Computed values

We ran r2SCAN+rVV10 on GeMgSe4Sn2 (space group No. 6) and found that its energy of formation is -0.6 eV/atom.